First-principles data

Compound	System	Method	Remark	Result
hydrogen interstitial (H_i) in the vicinity of the SiO2–4H-SiC(11-20) interface	6.8 Å into 4H-SiC from interface 1, bonded to 1 C + 1 Si at charge +1 and to 4 Si at charge -1	HSE06	one site in one model; its depth differs with its charge; this method missed its lab check	disproportionation energy U_eff for 2 D^q → D^(q+1) + D^(q−1), q = 0 -1.16 eV
H interstitial close to the Si(001)/Si2N2O interface	Δz = 2.7 Å into Si from interface 1, 1 N bonded in the +1 state, 1 Si in the -1 state	TASK	one site in one model; its depth differs with its charge; the same calculation in HSE06 missed its lab check	disproportionation energy U_eff for 2 D^q → D^(q+1) + D^(q−1), q = 0 -0.50 eV
gallium vacancy near the heterointerface of pseudomorphic Al0.25Ga0.75N grown on GaN(0001)	Al0.25Ga0.75N side of interface 2, which is the N-polar (000-1) face of GaN, 3.5 Å in, 4 N nearest neighbours	r2SCAN	one site in one model; the same calculation in HSE06 missed its lab check	disproportionation energy U_eff for 2 D^q → D^(q+1) + D^(q−1), q = -1 0.37 eV; disproportionation energy U_eff for 2 D^q → D^(q+1) + D^(q−1), q = -2 0.38 eV
O interstitial near the interfaces of a HfO2/SiO2/Si(110) gate stack	in amorphous SiO2, 1.1 Å from interface 1 (SiO2 on the top Si(110) surface), bonded to 2 Si for q = 0 and 2 Si for q = -2	TASK	one site in one model; its rebonding leaves an atom further out short of a bond; the defect moves or rebonds away from this site; the same calculation in HSE06 missed its lab check	disproportionation energy U_eff for 2 D^q → D^(q+1) + D^(q−1), q = -1 -4.56 eV
Ga_As centre near the interface of HfO2-capped GaAs(110)	1.1 Å into the GaAs from interface 1, the upper (110) face of GaAs against HfO2, site bonded to 3 Ga + 1 Hf	r2SCAN	one site in one model; the same calculation in HSE06 missed its lab check	disproportionation energy U_eff for 2 D^q → D^(q+1) + D^(q−1), q = +1 0.23 eV
Al vacancy close to the SiO2/Al0.25Ga0.75N interface for the two polar orientations of Al0.25Ga0.75N	5.9 Å from interface 1 toward the Al0.25Ga0.75N bulk, metal-polar (0001) Al0.25Ga0.75N/SiO2 boundary, bonds to 4 N	HISS	one site in one model; the defect moves or rebonds away from this site; not converged with the cell's size; a broken-symmetry spin state; the same calculation in HSE06 missed its lab check	disproportionation energy U_eff for 2 D^q → D^(q+1) + D^(q−1), q = +1 -0.21 eV